First-principles data

compound; symmetry; functional; minimum V–F interatomic distance [Å]; minimum Ba–F interatomic distance [Å]
BaV2F8; C2/m; r2SCAN+U; 1.89; 2.79